Simulation summary

LT-zirconium(IV) molybdate was studied in DD-RSH-CAM, where its calculated electronic band gap equals 6.42 eV.